With r²SCAN, we obtain for SiO2 (space group P3121, trigonal) (low-quartz structure, stretched by the same strain along both in-plane axes of (0001), thickness free to change) a separation of the silicon–oxygen neighbours most extended by the load when biaxially strained by 12% of 1.639 Å, a separation of the silicon–oxygen neighbours most extended by the load when biaxially strained by 14% of 1.647 Å, a separation of the silicon–oxygen neighbours most extended by the load when biaxially strained by 16% of 1.656 Å, a separation of the silicon–oxygen neighbours most extended by the load when biaxially strained by 18% of 1.665 Å, a separation of the silicon–oxygen neighbours most extended by the load when biaxially strained by 20% of 1.675 Å and a separation of the silicon–oxygen neighbours most extended by the load when biaxially strained by 22% of 1.685 Å.